DFT results

PbFe2P4O14 (space group P-1), N substituting for O (site 1 of 7), 1 in 28 / GW (G0W0 from r2SCAN) (remark: not the ground state) / computed largest energy gap near the Fermi level 2.925 eV / computed HOMO-LUMO energy gap ΔEHL 2.925 eV
CoNiCu3 (space group Imm2, #44) / EAM (force field) / excess enthalpy over a mechanical mixture of Immm Co2Cu3 and Immm Ni2Cu3 0.249 meV per atom
La2RuIrP2O2 (space group P-4m2), neutral Ir vacancy, 32-atom cell, from the pure elements / MACE-MPA-0 (machine-learned potential) / E_f 2.04 eV
Y2Co2Zn(100) surface (space group Immm, #71), 8.1 Å film / r²SCAN / mean NN distance 2.461 Å / distance between the top and bottom atomic planes of the slab 6.239 Å / shortest interatomic distance d_min 2.186 Å
ramsdellite titanium dioxide (space group Pnma, #62), Au at the Ti position (Au(Ti)), 1 in 8 / r²SCAN / substitution energy E_sub 11.11 eV
chalcopyrite copper gallium telluride, Cd at the Cu position (Cd(Cu)), 1 in 10 / rev-vdW-DF2 / computed HOMO-LUMO energy gap ΔEHL 0.000 eV
Ta3TiV6Cu2 (space group R3m, #160) / PBEsol / ΔHf -0.01 eV atom⁻¹
wurtzite zinc oxide / PBEsol / Hill-averaged shear modulus GH 40.32 GPa / isotropic Young's modulus in the Voigt–Reuss–Hill (VRH) scheme 110.7 GPa / elastic tensor component C11 201.9 GPa / elastic tensor component C12 123.7 GPa / elastic tensor component C13 109.2 GPa / elastic tensor component C33 215.8 GPa [lab value: shear modulus = 44.2 GPa (zincite, polycrystal, 298 K, 99% dense, ultrasonic interferometry), Young's modulus = 124 GPa (wurtzite, Voigt average from measured single-crystal stiffnesses), C11 = 209.6 GPa (wurtzite), C12 = 120 GPa (zincite, single crystal, 298 K), C13 = 101.3 GPa (hexagonal, single crystal, 293 K, ultrasonic), C33 = 211 GPa]
TaPd3(100) surface (space group P21/m, #11), 9.5 Å film / HISS / electron work function 4.78 eV
ZrTiAs2Te2 (space group Imm2) / PBEsol / θD^el 370.8 K
SrRhPF (space group P4/nmm, #129) / r²SCAN / cell length a 4.043 Å / lattice parameter c 8.582 Å
Fe5Si3 (space group P63/mcm), Pd substituting for Si, 16.7% Pd / PBEsol+DMFT / largest long-lived d-shell local moment in the paramagnetic state 1.935 Bohr magnetons / maximum instantaneous local moment of a d shell 2.385 Bohr magnetons
In2GaAlSb4 (space group P-4m2, #115), neutral missing Sb atom (V(Sb)) (next to 2 Ga and 2 In), 32-atom cell, from the pure elements / PET-OMat-S (machine-learned potential) / E_f 2.18 eV
TaTi2O6(001) surface (space group P42/mnm, #136), 13.4 Å film / SevenNet-l3i5 (machine-learned potential) / surface formation energy 1.16 J/m^2
rutile molybdenum dioxide(110) surface, 6.5 Å film / PBEsol / total magnetic moment per atom 0.05 Bohr magnetons per atom
La2Ir4SbAs3 (space group P-4m2, #115), neutral missing Ir atom (V(Ir)) (site 2 of 3), 30-atom cell, from the pure elements / r2SCAN+D3(BJ)-ATM+SOC (remark: doubtful: it includes the strain energy of another functional's geometry) / E_f 0.26 eV
LuAlSi (space group Cmcm) / PBEsol / density of states within about 0.4 eV of the Fermi energy 0.297 states/eV per atom
TiNbV4 (space group F-43m, #216), neutral vanadium-on-Nb antisite, 24-atom cell, from the pure elements / LAK (remark: doubtful: it includes the strain energy of another functional's geometry) / E_f 0.26 eV
ferric arsenate (space group P-1, #2), neutral interstitial Li atom (Li(i)), 36-atom cell / r²SCAN / largest host-atom relaxation distance 0.161 Å
La4N2O3(010) surface (space group C2/m, #12), 5.5 Å film / PBEsol / conduction band minimum below the vacuum level 2.00 eV
Sb6S2Te7(100) surface (space group C2/m, #12), 8.3 Å film / GAM / conduction band minimum below the vacuum level 3.89 eV
Sc2Pd2Ag(100) surface (space group P4/mbm, #127), 11.0 Å film / SOGGA / electron work function 3.60 eV
YPt5Al2(100) surface (space group I4/mmm, #139), 8.1 Å film / r2SCAN+SOC / density of states within about 0.2 eV of the Fermi energy 0.416 states/eV per atom
platinum(0001) surface (space group P63/mmc, #194), 11.5 Å film / TM / electron work function 5.81 eV [lab value: Pt (Fm-3m): work function = 5.36 eV (average value)]
TlCuHfS3 (space group Cmcm), Br substituting for S (3-fold site), 1 in 18 / r²SCAN / cell length a 3.709 Å / unit-cell edge length b 14.32 Å / lattice parameter c 9.785 Å / mean distance between the dopant and its 3 nearest neighbours 2.763 Å / atomic volume change ΔΩ/Ω0 0.921 %
MnFe2Ge (space group F-43m, #216) / r²SCAN (remark: doubtful) / Hill-averaged shear modulus GH 31.06 GPa / isotropic Young's modulus in the Voigt–Reuss–Hill (VRH) scheme 86.51 GPa / elastic tensor component C11 136.7 GPa / elastic tensor component C12 133.2 GPa / elastic tensor component C44 95.18 GPa / Voigt-Reuss-Hill Poisson ratio ν_VRH 0.393
BaPtGa2 (space group R-3m), (11-20) surface, 4.3 Å film / PBEsol / computed E_gap 0.00 eV
CuMn4GaSe8 (space group I-4m2, #119), neutral missing Mn atom (V(Mn)), 28-atom cell / r²SCAN / density of states within about 0.4 eV of the Fermi energy 0.384 states/eV per atom / electron spin polarization in an energy window around EF 84.46 % / total spin moment ms of the cell 24.99 Bohr magnetons / largest on-site spin moment 4.103 Bohr magnetons
Ag2Cu2In (space group R-3m), (10-11) surface, 10.0 Å film / SG4 / density of states within about 0.2 eV of the Fermi energy 0.298 states/eV per atom
NiSbO2(110) surface (space group C2221, #20), 8.8 Å film / TM / electron work function 3.63 eV
LaMnSbO6 (space group P312, #149), neutral Sb interstitial (Sb(i)), 27-atom cell, from the pure elements / PBEsol / E_f 5.06 eV
Mg4Au3In (space group R-3m, #166) / r²SCAN / ΔHf -0.48 eV atom⁻¹